crystal, system, method, remark, "molecular adsorption energy, E(surface + molecule) − E(surface) − E(molecule) [eV]"
Ru(0001) (clean surface), "imidazole adsorbed, surface cell area 1.01 nm²", optB88-vdW//r²SCAN+rVV10, not checked against measurements, -1.55
W(110) (clean surface), "tris(methylcyclopentadienyl)yttrium adsorbed, surface cell area 1.13 nm²", optB88-vdW//r²SCAN+rVV10, not checked against measurements; crowded by its periodic images; the adsorbed molecule has a nearly broken bond, -3.17